[PBE] CrSiMo2N4 in P-3m1, #164, m/n superlattice, m = 2, n = 2: DOS within ~0.4 eV of E_F = 0.477 states/eV per atom
[r2SCAN+D3(BJ)-ATM] ErSc in P-6m2, #187: DOS within ~0.4 eV of E_F = 2.184 states/eV per atom, spin polarization ratio near the Fermi energy = -46.14 %, maximum site-projected spin moment = 2.946 μB